CsCoS2 in C2/m, #12; r2SCAN+rVV10; cell volume per atom: 27.3 Å^3/atom
La3N2Br3 in Cmcm, #63; r2SCAN+rVV10; cell volume per atom: 24.5 Å^3/atom
ZrNi4Ru in F-43m, #216; DFT-r2SCAN; cell volume per atom: 12.7 Å^3/atom
Ca8RhAu2 in C2/m; DFT-r2SCAN; cell volume per atom: 29.4 Å^3/atom
Sr8RhSi2O14 in C2, #5; DFT-r2SCAN; cell volume per atom: 14.5 Å^3/atom
Ba5PtAg in P2_1/m, #11; DFT-r2SCAN; cell volume per atom: 48.6 Å^3/atom
CsNa2Sb in Pmmn, #59; r2SCAN+rVV10; cell volume per atom: 38.0 Å^3/atom
Cs2Tl2TeSe2 in C2/m; r2SCAN+rVV10; cell volume per atom: 41.1 Å^3/atom